First-principles data

Cs2LaInBr6 (space group P21/c) was studied in r2SCAN+rVV10, where its centroid of the occupied In 5s PDOS (E_VBM = 0) equals -2.27 eV, its In 5p PDOS per atom integrated over occupied states equals 0.9, its Br 4p PDOS per atom integrated over occupied states equals 5.5 and its centroid of the occupied Br 4p PDOS (E_VBM = 0) equals -2.24 eV.

Cs₂AgGdBr₆ (space group Fm-3m) was studied in r2SCAN+rVV10, where its centroid of the occupied Gd 4f PDOS (E_VBM = 0) equals -4.23 eV, its Br 4p PDOS per atom integrated over occupied states equals 5.5 and its centroid of the occupied Br 4p PDOS (E_VBM = 0) equals -1.88 eV.

Within r2SCAN+rVV10, K₃NaTl₄Br₈ (space group R-3m) is found to have a centroid of the occupied Br 4p PDOS (E_VBM = 0) of -1.51 eV.

PrAsTe (space group Pnma) was studied in r2SCAN+rVV10, where its centroid of the occupied Te 5s PDOS (E_VBM = 0) equals -10.96 eV, its Te 5p PDOS per atom integrated over occupied states equals 4.4 and its centroid of the occupied Te 5p PDOS (E_VBM = 0) equals -2.51 eV.

RbAg2TaBr8 (space group P-1) was studied in r2SCAN+rVV10, where its centroid of the occupied Br 4p PDOS (E_VBM = 0) equals -2.93 eV.

Within r2SCAN+rVV10, NpHICl (space group R3m) is found to have a centroid of the occupied I 5p PDOS (E_VBM = 0) of -2.57 eV, a Cl 3p PDOS per atom integrated over occupied states of 5.3 and a centroid of the occupied Cl 3p PDOS (E_VBM = 0) of -4.54 eV.

Rb₂SnAs₂ (space group Ibam) was studied in r2SCAN+rVV10, where its centroid of the occupied As 4s PDOS (E_VBM = 0) equals -9.69 eV, its As 4p PDOS per atom integrated over occupied states equals 4.1 and its centroid of the occupied As 4p PDOS (E_VBM = 0) equals -1.53 eV.

Sn₄SeBr₆ (space group Cm) was studied in r2SCAN+rVV10, where its centroid of the occupied Br 4p PDOS (E_VBM = 0) equals -2.51 eV.

Within r2SCAN+rVV10, Rb₂CaSn₂S₄ (space group C2/m) is found to have a centroid of the occupied S 3p PDOS (E_VBM = 0) of -2.93 eV.

Within r2SCAN+rVV10, K₂SnS₄ (space group C2/m) is found to have a centroid of the occupied S 3p PDOS (E_VBM = 0) of -2.31 eV.

Cs₂Tl₃InBr₆ (space group C2/m) was studied in r2SCAN+rVV10, where its centroid of the occupied In 5s PDOS (E_VBM = 0) equals -2.44 eV, its In 5p PDOS per atom integrated over occupied states equals 0.8, its Br 4p PDOS per atom integrated over occupied states equals 5.5 and its centroid of the occupied Br 4p PDOS (E_VBM = 0) equals -1.95 eV.

RbLuSe₂ (space group P6₃/mmc) was studied in r2SCAN+rVV10, where its centroid of the occupied Se 4p PDOS (E_VBM = 0) equals -1.71 eV.

K₄Pu₃SbTe₈ (space group R-3m) was studied in r2SCAN+rVV10, where its centroid of the occupied Sb 5s PDOS (E_VBM = 0) equals -8.43 eV, its Sb 5p PDOS per atom integrated over occupied states equals 2.5, its Te 5s PDOS per atom integrated over occupied states equals 1.7, its centroid of the occupied Te 5s PDOS (E_VBM = 0) equals -10.32 eV, its Te 5p PDOS per atom integrated over occupied states equals 4.6 and its centroid of the occupied Te 5p PDOS (E_VBM = 0) equals -1.82 eV.

Within r2SCAN+rVV10, CsTl₂Zn₂Cl₇ (space group R32) is found to have a centroid of the occupied Zn 3d PDOS (E_VBM = 0) of -4.89 eV, a Cl 3p PDOS per atom integrated over occupied states of 5.6 and a centroid of the occupied Cl 3p PDOS (E_VBM = 0) of -1.26 eV.

BiCuGe2S6 (space group C2/c) was studied in r²SCAN, where its centroid of the occupied Ge 4s PDOS (E_VBM = 0) equals -10.72 eV, its Ge 4p PDOS per atom integrated over occupied states equals 2.1, its S 3p PDOS per atom integrated over occupied states equals 4.6 and its centroid of the occupied S 3p PDOS (E_VBM = 0) equals -3.20 eV.

Within r2SCAN+rVV10, Rb₂KUTe₄ (space group P2/m) is found to have a centroid of the occupied U 5f PDOS (E_VBM = 0) of -0.86 eV, a Te 5s PDOS per atom integrated over occupied states of 1.7, a centroid of the occupied Te 5s PDOS (E_VBM = 0) of -9.86 eV, a Te 5p PDOS per atom integrated over occupied states of 4.7 and a centroid of the occupied Te 5p PDOS (E_VBM = 0) of -1.40 eV.